- MgTe (F-43m): Meep, on r2SCAN+rVV10 with the gap of HSE06 wire-grid polarizer extinction ratio at 248 nm 56.6 dB, transmittance of the wire-grid polariser at a wavelength of 248 nm 25 %
- tetragonal ZnAg2SiTe4 (I-42m, tetragonal), gap: HSE06, wavelength: 248, period: 100, width: 30, height: 150: Meep, on r2SCAN with the gap of HSE06 wire-grid polarizer extinction ratio at 248 nm 36.4 dB, transmittance of the wire-grid polariser at a wavelength of 248 nm 43 %